DFT results

## BeCu2I4 (I-42m, No. 121), (101)-oriented surface, 10.5 Å film
LDA results
calculated Eg^dir: 2.104 eV

## ordered In1.5Al0.5O3 (P-6m2, No. 187), (11-20)-oriented surface, 6.8 Å film
HSE results
calculated Eg^dir: 2.656 eV